First-principles data

r2SCAN+rVV10 gives polar orthorhombic Hf₀.₅Zr₀.₅O₂ (space group Pca2₁) ((101) film at 0% biaxial strain, one quasi-random Hf16Zr16O64 cell, uniform polarization reversal through the tetragonal structure) (remark: this method missed its lab check; real films switch at far lower fields) an E_c (intrinsic, max. path slope, forward) of 15.3 MV/cm and a theoretical intrinsic coercivity from the steepest slope of the polarization-reversal path, backward of 15.3 MV/cm.